Simulation summary

We ran HSE06 ΔSCF on r2SCAN+rVV10 geometries on a C atom (in a molecule with no bond to the surface; bonded to N and 2 C; C-N 1.36 Å, C-C 1.40 to 1.41 Å) of intact adsorbed benzotriazole on α-cristobalite SiO$_2$(101) surface with 4.9 single silanol groups per nm² (coverage 0.61 per nm²) (remark: not checked against measurements) and found that its core-level C 1s binding-energy shift (relative to C bonded to N and 2 C in gaseous benzotriazole, 1.36, 1.39 and 1.41 Å from its heavy neighbours) is -0.03 eV.
When a C atom (bonded to 3 H and C; one of 3 alike) of intact adsorbed GaEt3 on Ru(0001)-p(2×2)-O (θ = 1/4, hcp sites) (coverage 0.99 per nm²) is calculated with r2SCAN ΔSCF on r2SCAN+rVV10 geometries (remark: not checked against measurements; at best metastable, as a reacted form is lower), the core-level C 1s binding-energy shift (relative to C bonded to 3 H and C in gaseous GaEt3, after adding the adsorbate-free surface's work function) is -1.16 eV, the initial-state part of the C 1s shift (relative to C bonded to 3 H and C in gaseous GaEt3, after adding the adsorbate-free surface's work function) is 1.43 eV and the final-state (screening) part of the C 1s shift (relative to C bonded to 3 H and C in gaseous GaEt3, after adding the adsorbate-free surface's work function) is -2.59 eV.
When a C atom (in C7H12HfNO; bonded to H, 2 C and Hf; one of 5 alike) of the adsorbed product of the step O-Hf(C5H5)(NMe2)2* + H2O → O-Hf(C5H5)(NMe2)(OH)* + HNMe2 (earlier: HfCp(NMe2)3 binds at O-H and loses NMe2 as HNMe2) on hydroxylated ($\bar{1}$11) surface of monoclinic HfO$_2$ with 2.3 terminal and 2.3 bridging OH groups per nm² (coverage 0.76 per nm²) is calculated with HSE06 ΔSCF on r2SCAN+rVV10 geometries (remark: not checked against measurements; the product may have lower forms), the core-level C 1s binding-energy shift (relative to C bonded to H, 2 C and Hf in gaseous HfCp(NMe2)3) is 0.00 eV.